crystal; case; theory; remark; result
reaction of [Hf(OH)4(H2O)2] with C6H5NO2 in water to give [Hf(C6H4NO2)(OH)3(H2O)2] and H2O; ligand, in any protonation state: picolinate; PBE0-D3(BJ)/SMD//B3LYP-D4 with 12 explicit outer waters; not checked against measurements, and ωB97M-V/SMD's mean absolute error on binding constants is 2.5 log units; common logarithm of the reaction equilibrium constant at 25 °C 4.3
the aqueous equilibrium [Hf(C2H3O2)(OH)5]²⁻ + C2H4O2 ⇌ [Hf(C2H3O2)2(OH)4]²⁻ + H2O; ligand, in any protonation state: acetate; ωB97M-V/SMD//B3LYP-D4 with 12 explicit outer waters; not checked against measurements, and ωB97M-V/SMD's mean absolute error on binding constants is 2.5 log units; "common logarithm of the reaction equilibrium constant at 25 °C 4.8; standard molar Gibbs energy of reaction at 25 °C -27.5 kJ mol⁻¹"
reaction of [As(H3SiO4)(OH)2] with H4SiO4 in water to give [As(H3SiO4)2(OH)] and H2O; ligand, in any protonation state: silicate; ωB97M-V/SMD//B3LYP-D4 with 12 explicit outer waters; not checked against measurements, and ωB97M-V/SMD's mean absolute error on binding constants is 2.5 log units; "common logarithm of the reaction equilibrium constant at 25 °C -2.4; standard molar Gibbs energy of reaction at 25 °C 13.7 kJ mol⁻¹"
the aqueous equilibrium [TaO(C6H4O2)(OH)2(H2O)]⁻ + C6H6O2 ⇌ [Ta(C6H4O2)2(OH)2]⁻ + 2 H2O; ligand, in any protonation state: catecholate; LC-ωPBE-D3(BJ)/SMD//B3LYP-D4 with no outer waters; not checked against measurements, and ωB97M-V/SMD's mean absolute error on binding constants is 9.3 log units; common logarithm of the reaction equilibrium constant at 25 °C 8.1
the aqueous equilibrium [VO2(OH)2]⁻ + C6H6O2 ⇌ [VO(C6H4O2)(OH)2]⁻ + H2O; ligand, in any protonation state: catecholate; ωB97M-V/SMD//B3LYP-D4 with 12 explicit outer waters; not checked against measurements, and ωB97M-V/SMD's mean absolute error on binding constants is 2.5 log units; "common logarithm of the reaction equilibrium constant at 25 °C 0.1; standard molar Gibbs energy of reaction at 25 °C -0.4 kJ mol⁻¹"
complexation of aqueous RuO(OH)4 by C2H2O4 to form RuO2(C2O4)(H2O) plus 2 H2O; ligand, in any protonation state: oxalate; ωB97M-V/SMD//B3LYP-D4 with 12 explicit outer waters; "not checked against measurements, and ωB97M-V/SMD's mean absolute error on binding constants is 2.5 log units; a structure keeps a stray imaginary mode"; "common logarithm of the reaction equilibrium constant at 25 °C 1.7; standard molar Gibbs energy of reaction at 25 °C -9.9 kJ mol⁻¹"
complexation reaction [WO4]²⁻ + C6H6O3 = [WO3(C6H5O3)(OH)]²⁻ in water; ligand, in any protonation state: maltolate; r2SCAN-D4/SMD//B3LYP-D4 with 12 explicit outer waters; not checked against measurements, and ωB97M-V/SMD's mean absolute error on binding constants is 2.5 log units; common logarithm of the reaction equilibrium constant at 25 °C 2.4
the aqueous equilibrium [Sb(OH)3] + Br⁻ + H⁺ ⇌ [SbBr(OH)2(H2O)]; -; PBE0-D3(BJ)/SMD//B3LYP-D4 with no outer waters and a literature proton hydration energy; not checked against measurements, and ωB97M-V/SMD's mean absolute error on binding constants is 9.3 log units; common logarithm of the reaction equilibrium constant at 25 °C 6.4